Simulation summary

Formula, Symmetry, Theory, Result
Bi₂SSeTe, R3m, PBE+D3(BJ), elastic constant C33 45.14 GPa; elastic constant C44 27.89 GPa; Poisson's ratio (Hill average) 0.243
ordered Sn₀.₅Si₀.₅O₂, I4₁md, DFT-PBEsol, elastic constant C33 572.1 GPa; elastic constant C44 73.05 GPa; highest zone-centre vibration of the computed cell 853.6 cm⁻¹
tantalum phosphide, P6̄m2, DFT-PBE, elastic constant C33 426.4 GPa; elastic constant C44 201.1 GPa
ordered Hf₀.₅Zr₀.₅Al₃, I4mm, DFT-PBEsol, elastic constant C33 213.7 GPa; elastic constant C44 87.43 GPa
W6Cr7, R-3m, DFT-PBE, elastic constant C33 467.2 GPa; elastic constant C44 98.19 GPa; Poisson's ratio (Hill average) 0.339; longitudinal speed of sound in a polycrystal 5.540 km/s; transverse speed of sound in a polycrystal 2.732 km/s; elastic Debye temperature 381.3 K
ordered In₀.₇₅Ga₀.₂₅Te₀.₂₅Se₀.₇₅, P3m1, PBE+D3(BJ), elastic constant C33 35.32 GPa; elastic constant C44 10.31 GPa; Poisson's ratio (Hill average) 0.274
WSiC₂, P6₃mc, DFT-PBE, elastic constant C33 456.3 GPa; elastic constant C44 59.73 GPa; Poisson's ratio (Hill average) 0.305; longitudinal speed of sound in a polycrystal 6.501 km/s; transverse speed of sound in a polycrystal 3.443 km/s; elastic Debye temperature 503.5 K
Nb₃CN₂, I4/mmm, DFT-PBEsol, elastic constant C33 707.1 GPa; elastic constant C44 113.8 GPa; Poisson's ratio (Hill average) 0.271
MoGeSi, I4mm, DFT (r2SCAN), elastic constant C33 444.1 GPa; elastic constant C44 186.9 GPa
Ga3PAsSb, P3m1, DFT-PBEsol, elastic constant C33 137.5 GPa; elastic constant C44 34.82 GPa
phosphorus triiodide, R3̄, PBE+D3(BJ), elastic constant C33 12.50 GPa; elastic constant C44 7.41 GPa
Al₃CuAg, P3m1, DFT-PBEsol, elastic constant C33 177.8 GPa; elastic constant C44 29.05 GPa; Poisson's ratio (Hill average) 0.373; longitudinal speed of sound in a polycrystal 5.133 km/s; transverse speed of sound in a polycrystal 2.311 km/s; elastic Debye temperature 308.0 K
BaSrZr2O6, I-42m, DFT-PBE, elastic constant C33 304.6 GPa; elastic constant C44 83.32 GPa; Poisson's ratio (Hill average) 0.244; longitudinal speed of sound in a polycrystal 6.798 km/s; transverse speed of sound in a polycrystal 3.955 km/s; elastic Debye temperature 531.3 K
VTaC, P3m1, DFT-PBEsol, elastic constant C33 476.4 GPa; elastic constant C44 100.2 GPa
Ge4SnSiN8, R3m, DFT-PBEsol, elastic constant C33 495.9 GPa; elastic constant C44 148.7 GPa; highest zone-centre vibration of the computed cell 827.0 cm⁻¹; energy of mixing from Ge2SiN4 and Ge2SnN4 in the R3m structure 55 meV/atom; Poisson's ratio (Hill average) 0.216; Vickers hardness (empirical estimate) 24.46 GPa
Y₃Si₂I, P3̄m1, DFT-PBEsol, elastic constant C33 76.82 GPa; elastic constant C44 39.67 GPa